Computed values

hexagonal RbY2TlSe4 in #187 was studied in LDA (VWN), where its calculated direct gap Eg,dir equals 2.322 eV. Within GW (G0W0 from HSE06), MgCdZn2Te4 in P-42m is found to have a calculated direct gap Eg,dir of 2.577 eV. Within HSE, orthorhombic IrAsTe in #31 is found to have a calculated direct gap Eg,dir of 1.923 eV and a harmonic mean of the directional hole effective masses of 0.256 m_0. orthorhombic CuGeNO in #59 was studied in r2SCANh+SOC, where its calculated direct gap Eg,dir equals 1.085 eV.